Simulation summary

Calculations on gaseous ReCl3⁻ (sextet, anion of: rhenium trichloride) with ωB97X-D3(BJ) (remark: a ground state's spin is unsure; the ion may have a lower form) yield a minimum center–ligand bond length r(Re–Cl) of 2.353 Å, a longest Re(center)–Cl(ligand) distance of 2.466 Å, a θ_min(Cl–Re–Cl) of 101 degrees and a widest Cl–Re–Cl angle of 157 degrees.